{"formula": "Ca₃Cu₂Cd₂P₄", "sg": "P3̄m1, trigonal", "xc": "PET-OMAD-S (machine-learned potential)", "lowest optical phonon at the zone centre (negative if imaginary) [cm⁻¹]": 59.07}
{"formula": "Tl₂BaPtO₄", "sg": "I4̄m2, tetragonal", "xc": "MACE-MPA-0 (machine-learned potential)", "lowest optical phonon at the zone centre (negative if imaginary) [cm⁻¹]": -92.58}
{"formula": "VMnNi2", "sg": "I4/mmm", "xc": "MACE-MPA-0 (machine-learned potential)", "lowest optical phonon at the zone centre (negative if imaginary) [cm⁻¹]": 163.3}
{"formula": "Heusler UNi₂In", "xc": "r2SCAN meta-GGA", "remark": "doubtful", "lowest optical phonon at the zone centre (negative if imaginary) [cm⁻¹]": -39.10}
{"formula": "CsMgAlP₂", "sg": "C2/m, monoclinic", "xc": "PET-MAD-S 1.6 (machine-learned potential)", "lowest optical phonon at the zone centre (negative if imaginary) [cm⁻¹]": 40.38}
{"formula": "C₂₈H₂₀F₄N₆", "sg": "P2₁/m, monoclinic", "xc": "optPBE-vdW", "remark": "doubtful: the cell isn't fully relaxed", "lowest optical phonon at the zone centre (negative if imaginary) [cm⁻¹]": 20.62}
{"formula": "Pb₂Bi₂S₇", "sg": "Imma, orthorhombic", "xc": "MACE-MPA-0 (machine-learned potential)", "lowest optical phonon at the zone centre (negative if imaginary) [cm⁻¹]": -109.1}
{"formula": "Sc₂In₂GaN₅", "sg": "R3̄m, rhombohedral", "xc": "DFT (PBEsol)", "lowest optical phonon at the zone centre (negative if imaginary) [cm⁻¹]": 77.96, "mean electronic relative permittivity": 9.390, "long-wavelength refractive index (mean over directions)": 3.064}
{"formula": "Au₃CoIn₂", "sg": "P3m1, trigonal", "xc": "PET-OMat-S (machine-learned potential)", "lowest optical phonon at the zone centre (negative if imaginary) [cm⁻¹]": 30.89}
{"formula": "PtCuGaAl", "sg": "F4̄3m, cubic", "xc": "HSE06 hybrid DFT", "lowest optical phonon at the zone centre (negative if imaginary) [cm⁻¹]": 93.38}
{"formula": "LiNbOsSn", "sg": "F-43m", "xc": "PET-OMAD-S (machine-learned potential)", "lowest optical phonon at the zone centre (negative if imaginary) [cm⁻¹]": 160.2}
{"formula": "Hf₂ReRh", "sg": "P4/mmm, tetragonal", "xc": "DFT (PBEsol)", "lowest optical phonon at the zone centre (negative if imaginary) [cm⁻¹]": 91.52}